Computed values

[r2SCAN+rVV10] RbSc(CO3)2 (R-3m): shear modulus = 31 GPa, Young's modulus = 78 GPa
[DFT-r2SCAN] orthorhombic SiP₂ON₄ (Pbam, #55): shear modulus = 154 GPa, Young's modulus = 373 GPa
[DFT-r2SCAN] Zr2AsTe (P63/mmc): shear modulus = 52 GPa, Young's modulus = 134 GPa
[DFT-r2SCAN] hexagonal WRe₂C (P6̄m2, #187): shear modulus = 152.5 GPa, Young's modulus = 403 GPa